Calculated properties

We ran binary-encounter-Bethe (BEB) theory on G0W0 levels//ωB97X-D3(BJ) on gaseous Rh(C2H4)2 (name: bis(ethylene)rhodium) (remark: not checked against measurements) and found that its Maxwellian electron-impact ionization rate coefficient at Te = 2 eV is 1.7e-15 m³/s, its Maxwellian electron-impact ionization rate coefficient at Te = 3 eV is 9e-15 m³/s, its Maxwellian electron-impact ionization rate coefficient at Te = 5 eV is 4.2e-14 m³/s and its Maxwellian electron-impact ionization rate coefficient at Te = 10 eV is 1.7e-13 m³/s.
When gaseous (SiMe2O)3 (name: hexamethylcyclotrisiloxane) is calculated with binary-encounter-Bethe (BEB) theory on G0W0 levels//ωB97X-D3(BJ) (remark: not checked against measurements), the Maxwellian electron-impact ionization rate coefficient at Te = 2 eV is 4.8e-16 m³/s, the Maxwellian electron-impact ionization rate coefficient at Te = 3 eV is 4.8e-15 m³/s, the Maxwellian electron-impact ionization rate coefficient at Te = 5 eV is 3.7e-14 m³/s and the Maxwellian electron-impact ionization rate coefficient at Te = 10 eV is 2.1e-13 m³/s.
When gaseous LaMeCl2 (name: dichloro(methyl)lanthanum) is calculated with binary-encounter-Bethe (BEB) theory on G0W0 levels//ωB97X-D3(BJ) (remark: not checked against measurements), the Maxwellian electron-impact ionization rate coefficient at Te = 2 eV is 5.9e-16 m³/s, the Maxwellian electron-impact ionization rate coefficient at Te = 3 eV is 4.6e-15 m³/s, the Maxwellian electron-impact ionization rate coefficient at Te = 5 eV is 2.8e-14 m³/s and the Maxwellian electron-impact ionization rate coefficient at Te = 10 eV is 1.3e-13 m³/s.
We ran binary-encounter-Bethe (BEB) theory on G0W0 levels//ωB97X-D3(BJ) on gaseous Zn(Me-amd)2 (name: bis(N,N'-dimethylacetamidinato)zinc) (remark: not checked against measurements) and found that its Maxwellian electron-impact ionization rate coefficient at Te = 2 eV is 1.5e-15 m³/s, its Maxwellian electron-impact ionization rate coefficient at Te = 3 eV is 9.2e-15 m³/s, its Maxwellian electron-impact ionization rate coefficient at Te = 5 eV is 5e-14 m³/s and its Maxwellian electron-impact ionization rate coefficient at Te = 10 eV is 2.4e-13 m³/s.
When gaseous Sn(vinyl)3 (name: trivinyltin) is calculated with binary-encounter-Bethe (BEB) theory on G0W0 levels//ωB97X-D3(BJ) (remark: not checked against measurements), the Maxwellian electron-impact ionization rate coefficient at Te = 2 eV is 1e-15 m³/s, the Maxwellian electron-impact ionization rate coefficient at Te = 3 eV is 6.5e-15 m³/s, the Maxwellian electron-impact ionization rate coefficient at Te = 5 eV is 3.6e-14 m³/s and the Maxwellian electron-impact ionization rate coefficient at Te = 10 eV is 1.6e-13 m³/s.
When gaseous TaCl4(NEt2) (name: tetrachloro(diethylamido)tantalum) is calculated with binary-encounter-Bethe (BEB) theory on G0W0 levels//ωB97X-D3(BJ) (remark: not checked against measurements), the Maxwellian electron-impact ionization rate coefficient at Te = 2 eV is 6.3e-16 m³/s, the Maxwellian electron-impact ionization rate coefficient at Te = 3 eV is 5.9e-15 m³/s, the Maxwellian electron-impact ionization rate coefficient at Te = 5 eV is 4.2e-14 m³/s and the Maxwellian electron-impact ionization rate coefficient at Te = 10 eV is 2.2e-13 m³/s.
When gaseous MnOF2 (name: difluorooxomanganese) is calculated with binary-encounter-Bethe (BEB) theory on G0W0 levels//ωB97X-D3(BJ) (remark: not checked against measurements), the Maxwellian electron-impact ionization rate coefficient at Te = 2 eV is 3.3e-17 m³/s, the Maxwellian electron-impact ionization rate coefficient at Te = 3 eV is 4.6e-16 m³/s, the Maxwellian electron-impact ionization rate coefficient at Te = 5 eV is 4.6e-15 m³/s and the Maxwellian electron-impact ionization rate coefficient at Te = 10 eV is 3.2e-14 m³/s.
We ran binary-encounter-Bethe (BEB) theory on G0W0 levels//ωB97X-D3(BJ) on gaseous BH2(OSiMe3) (name: (trimethylsiloxy)borane) (remark: not checked against measurements) and found that its Maxwellian electron-impact ionization rate coefficient at Te = 2 eV is 2.4e-16 m³/s, its Maxwellian electron-impact ionization rate coefficient at Te = 3 eV is 2.5e-15 m³/s, its Maxwellian electron-impact ionization rate coefficient at Te = 5 eV is 1.9e-14 m³/s and its Maxwellian electron-impact ionization rate coefficient at Te = 10 eV is 1.1e-13 m³/s.
When gaseous TiH3 (name: titanium trihydride) is calculated with binary-encounter-Bethe (BEB) theory on Hartree-Fock orbitals with an ωB97M-V threshold (remark: not checked against measurements), the Maxwellian electron-impact ionization rate coefficient at Te = 2 eV is 2.4e-16 m³/s, the Maxwellian electron-impact ionization rate coefficient at Te = 3 eV is 1.8e-15 m³/s, the Maxwellian electron-impact ionization rate coefficient at Te = 5 eV is 1e-14 m³/s and the Maxwellian electron-impact ionization rate coefficient at Te = 10 eV is 4.7e-14 m³/s.
When gaseous HfCl3(NiPr2) (name: trichloro(diisopropylamido)hafnium) is calculated with binary-encounter-Bethe (BEB) theory on G0W0 levels//ωB97X-D3(BJ) (remark: not checked against measurements), the Maxwellian electron-impact ionization rate coefficient at Te = 2 eV is 6.3e-16 m³/s, the Maxwellian electron-impact ionization rate coefficient at Te = 3 eV is 5.9e-15 m³/s, the Maxwellian electron-impact ionization rate coefficient at Te = 5 eV is 4.2e-14 m³/s and the Maxwellian electron-impact ionization rate coefficient at Te = 10 eV is 2.3e-13 m³/s.
When gaseous Bi(NMe2) (name: (dimethylamido)bismuth) is calculated with binary-encounter-Bethe (BEB) theory on G0W0 levels//ωB97X-D3(BJ) (remark: not checked against measurements; a ground state's spin is unsure), the Maxwellian electron-impact ionization rate coefficient at Te = 2 eV is 1.3e-15 m³/s, the Maxwellian electron-impact ionization rate coefficient at Te = 3 eV is 6.9e-15 m³/s, the Maxwellian electron-impact ionization rate coefficient at Te = 5 eV is 3.1e-14 m³/s and the Maxwellian electron-impact ionization rate coefficient at Te = 10 eV is 1.2e-13 m³/s.
When gaseous LaFCl2 (name: dichlorofluorolanthanum) is calculated with binary-encounter-Bethe (BEB) theory on G0W0 levels//ωB97X-D3(BJ) (remark: not checked against measurements), the Maxwellian electron-impact ionization rate coefficient at Te = 2 eV is 3e-16 m³/s, the Maxwellian electron-impact ionization rate coefficient at Te = 3 eV is 2.7e-15 m³/s, the Maxwellian electron-impact ionization rate coefficient at Te = 5 eV is 1.9e-14 m³/s and the Maxwellian electron-impact ionization rate coefficient at Te = 10 eV is 9.6e-14 m³/s.
When gaseous Cu(acac)(NCMe) (name: (acetonitrile)(acetylacetonato)copper) is calculated with binary-encounter-Bethe (BEB) theory on G0W0 levels//ωB97X-D3(BJ) (remark: not checked against measurements), the Maxwellian electron-impact ionization rate coefficient at Te = 2 eV is 1.2e-15 m³/s, the Maxwellian electron-impact ionization rate coefficient at Te = 3 eV is 7.3e-15 m³/s, the Maxwellian electron-impact ionization rate coefficient at Te = 5 eV is 4e-14 m³/s and the Maxwellian electron-impact ionization rate coefficient at Te = 10 eV is 1.9e-13 m³/s.
We ran binary-encounter-Bethe (BEB) theory on Hartree-Fock orbitals with an ωB97M-V threshold on gaseous PH(NEtMe)2 (name: bis(ethylmethylamino)phosphine) (remark: not checked against measurements) and found that its Maxwellian electron-impact ionization rate coefficient at Te = 2 eV is 7.5e-16 m³/s, its Maxwellian electron-impact ionization rate coefficient at Te = 3 eV is 5.2e-15 m³/s, its Maxwellian electron-impact ionization rate coefficient at Te = 5 eV is 3.1e-14 m³/s and its Maxwellian electron-impact ionization rate coefficient at Te = 10 eV is 1.6e-13 m³/s.
We ran binary-encounter-Bethe (BEB) theory on G0W0 levels//ωB97X-D3(BJ) on gaseous SO(OH) (name: hydroxooxosulfur) (remark: not checked against measurements) and found that its Maxwellian electron-impact ionization rate coefficient at Te = 2 eV is 1.2e-16 m³/s, its Maxwellian electron-impact ionization rate coefficient at Te = 3 eV is 9.7e-16 m³/s, its Maxwellian electron-impact ionization rate coefficient at Te = 5 eV is 6.8e-15 m³/s and its Maxwellian electron-impact ionization rate coefficient at Te = 10 eV is 3.9e-14 m³/s.
When gaseous Hf(SiMe3)(OMe)3 (name: trimethoxo(trimethylsilyl)hafnium) is calculated with binary-encounter-Bethe (BEB) theory on G0W0 levels//ωB97X-D3(BJ) (remark: not checked against measurements), the Maxwellian electron-impact ionization rate coefficient at Te = 2 eV is 1.3e-15 m³/s, the Maxwellian electron-impact ionization rate coefficient at Te = 3 eV is 8.6e-15 m³/s, the Maxwellian electron-impact ionization rate coefficient at Te = 5 eV is 5e-14 m³/s and the Maxwellian electron-impact ionization rate coefficient at Te = 10 eV is 2.5e-13 m³/s.
When gaseous PdO (name: palladium monoxide) is calculated with binary-encounter-Bethe (BEB) theory on G0W0 levels//ωB97X-D3(BJ) (remark: not checked against measurements), the Maxwellian electron-impact ionization rate coefficient at Te = 2 eV is 3.5e-16 m³/s, the Maxwellian electron-impact ionization rate coefficient at Te = 3 eV is 2.5e-15 m³/s, the Maxwellian electron-impact ionization rate coefficient at Te = 5 eV is 1.4e-14 m³/s and the Maxwellian electron-impact ionization rate coefficient at Te = 10 eV is 6.5e-14 m³/s.
When gaseous AlMe3(PH3) (name: trimethyl(phosphine)aluminium) is calculated with binary-encounter-Bethe (BEB) theory on G0W0 levels//ωB97X-D3(BJ) (remark: not checked against measurements), the Maxwellian electron-impact ionization rate coefficient at Te = 2 eV is 5.7e-16 m³/s, the Maxwellian electron-impact ionization rate coefficient at Te = 3 eV is 4.5e-15 m³/s, the Maxwellian electron-impact ionization rate coefficient at Te = 5 eV is 2.9e-14 m³/s and the Maxwellian electron-impact ionization rate coefficient at Te = 10 eV is 1.4e-13 m³/s.
When gaseous Nb(NH2)3 (name: triamidoniobium) is calculated with binary-encounter-Bethe (BEB) theory on G0W0 levels//ωB97X-D3(BJ) (remark: not checked against measurements), the Maxwellian electron-impact ionization rate coefficient at Te = 2 eV is 1.5e-15 m³/s, the Maxwellian electron-impact ionization rate coefficient at Te = 3 eV is 7.6e-15 m³/s, the Maxwellian electron-impact ionization rate coefficient at Te = 5 eV is 3.4e-14 m³/s and the Maxwellian electron-impact ionization rate coefficient at Te = 10 eV is 1.3e-13 m³/s.
When gaseous InCl2(NMe2) (name: dichloro(dimethylamido)indium) is calculated with binary-encounter-Bethe (BEB) theory on G0W0 levels//ωB97X-D3(BJ) (remark: not checked against measurements), the Maxwellian electron-impact ionization rate coefficient at Te = 2 eV is 4.7e-16 m³/s, the Maxwellian electron-impact ionization rate coefficient at Te = 3 eV is 3.8e-15 m³/s, the Maxwellian electron-impact ionization rate coefficient at Te = 5 eV is 2.5e-14 m³/s and the Maxwellian electron-impact ionization rate coefficient at Te = 10 eV is 1.3e-13 m³/s.
When gaseous AsH2(SiMe3) (name: (trimethylsilyl)arsine) is calculated with binary-encounter-Bethe (BEB) theory on G0W0 levels//ωB97X-D3(BJ) (remark: not checked against measurements), the Maxwellian electron-impact ionization rate coefficient at Te = 2 eV is 6e-16 m³/s, the Maxwellian electron-impact ionization rate coefficient at Te = 3 eV is 4.6e-15 m³/s, the Maxwellian electron-impact ionization rate coefficient at Te = 5 eV is 2.9e-14 m³/s and the Maxwellian electron-impact ionization rate coefficient at Te = 10 eV is 1.4e-13 m³/s.
We ran binary-encounter-Bethe (BEB) theory on G0W0 levels//ωB97X-D3(BJ) on gaseous TiCp2Me (name: bis(cyclopentadienyl)(methyl)titanium) (remark: not checked against measurements) and found that its Maxwellian electron-impact ionization rate coefficient at Te = 2 eV is 1.6e-15 m³/s, its Maxwellian electron-impact ionization rate coefficient at Te = 3 eV is 1e-14 m³/s, its Maxwellian electron-impact ionization rate coefficient at Te = 5 eV is 5.4e-14 m³/s and its Maxwellian electron-impact ionization rate coefficient at Te = 10 eV is 2.5e-13 m³/s.
We ran binary-encounter-Bethe (BEB) theory on G0W0 levels//ωB97X-D3(BJ) on gaseous GaH2Me (name: dihydrido(methyl)gallium) (remark: not checked against measurements) and found that its Maxwellian electron-impact ionization rate coefficient at Te = 2 eV is 1.7e-16 m³/s, its Maxwellian electron-impact ionization rate coefficient at Te = 3 eV is 1.5e-15 m³/s, its Maxwellian electron-impact ionization rate coefficient at Te = 5 eV is 1e-14 m³/s and its Maxwellian electron-impact ionization rate coefficient at Te = 10 eV is 5.3e-14 m³/s.
We ran binary-encounter-Bethe (BEB) theory on G0W0 levels//ωB97X-D3(BJ) on gaseous HOBr (name: hypobromous acid) (remark: not checked against measurements) and found that its Maxwellian electron-impact ionization rate coefficient at Te = 2 eV is 1.4e-16 m³/s, its Maxwellian electron-impact ionization rate coefficient at Te = 3 eV is 1.2e-15 m³/s, its Maxwellian electron-impact ionization rate coefficient at Te = 5 eV is 8e-15 m³/s and its Maxwellian electron-impact ionization rate coefficient at Te = 10 eV is 4.2e-14 m³/s.